{"formula": "(110) TiTa₄Mo₅ surface", "sg": "P4/mmm", "case": "9.0 Å film", "xc": "EAM (force field)", "surface energy per unit area [J/m²]": 2.07}